First-principles data

Zr2Al4C5 in R-3m by r2SCAN+rVV10 -> enthalpy of formation -0.52 eV/atom
Cs2TlAgBr6 in Fm-3m by optB86b-vdW -> enthalpy of formation -1.07 eV/atom
Bi₂SI in #166 by rev-vdW-DF2 -> enthalpy of formation -0.30 eV/atom
Zr₄PdAl in #97 by DFT (PBE) -> enthalpy of formation -0.40 eV/atom
K₂ZrAs₂O₆ in #166 by HSE06 hybrid DFT -> enthalpy of formation -2.07 eV/atom
Sc2TcPt in P4/mmm by r2SCAN meta-GGA -> enthalpy of formation -0.77 eV/atom
CsCuBr₄ in #140 by r2SCAN+rVV10 -> enthalpy of formation -0.80 eV/atom
Pb₂Si₃O₈ in #217 by r2SCAN meta-GGA -> enthalpy of formation -2.33 eV/atom